Interstitial Ru in InAl3P4 (space group P-43m) (an ordered alloy) was studied in r2SCAN, where its d_NN(Ru–Al) at q = +2 equals 2.54 angstrom, its d_NN(Ru–Al) at q = +1 equals 2.50 angstrom, its d_NN(Ru–Al) at q = 0 equals 2.47 angstrom and its d_NN(Ru–P) at q = -1 equals 2.47 angstrom.

A Ru interstitial in Al8SbAs7 (space group F-43m) (alloy with an ordered atomic arrangement) was studied in r2SCAN, where its d_NN(Ru–Al) at q = +2 equals 2.58 angstrom, its d_NN(Ru–Al) at q = +1 equals 2.56 angstrom and its d_NN(Ru–Al) at q = 0 equals 2.53 angstrom.